Calculated properties

Compound & Case & Theory & Remark & d$_{avg}$ of the bonds involved in the stretching mode [angstrom] \\
\hline
alpha-cristobalite SiO$_{2}$ (101) surface carrying 4.9 × 10¹⁴ single silanols/cm² & band of the O-H stretch of weakly hydrogen-bonded OH bonded to Si (2 modes per cell) at the reacting site before the step O-H* + SiMe2(NMe2)2 → O-SiMe(NMe2)2* + CH4, simulation cell of 1.6 nm² & PBEsol & - & 0.985 \\
clean p(2×2)-reconstructed Si(100) surface with asymmetric dimers & band of the Si-Si stretch of Si bonded to three C and Si (mixed with the motion of the slab's own bonds; one mode per cell) at the reacting site after the step SiMe3Cl → SiMe3* + Cl*, simulation cell of 1.2 nm² & PBEsol & the product may have lower forms & 2.360 \\
(0001) surface of β-Si$_{3}$N$_{4}$ bearing 6.0 NH$_{2}$ and 6.0 NH per square nanometer & band of the antisymmetric N-H stretch of weakly hydrogen-bonded NH2 bonded to Hf and Si (one mode per cell) at the reacting site before the step N-HfCl3* + NH3 → N-HfCl2(NH2)* + HCl (earlier: HfCl4 binds at N-H and loses Cl as HCl), simulation cell of 1.5 nm² & PBEsol & - & 1.025 \\